Computed values

4H-silicon carbide, tin at the carbon position, 2b site (1/3, 2/3, 0.44)
functional: DD-RSH-CAM
(+3/+2) level relative to the valence band maximum: 0.26 eV
(+3/+2) level's depth below the conduction band minimum: 3.09 eV
(+2/+1) level relative to the valence band maximum: 0.58 eV
(+2/+1) level's depth below the conduction band minimum: 2.78 eV
(+1/0) level relative to the valence band maximum: 1.09 eV
(+1/0) level's depth below the conduction band minimum: 2.27 eV

Al1 C1 O1 Sc1 [P63mc], carbon-on-oxygen antisite defect
functional: r2SCAN with HSE06 band edges
remark: further charges may be stable
(-1/-2) level relative to the valence band maximum: 0.94 eV
(-1/-2) level's depth below the conduction band minimum: 1.24 eV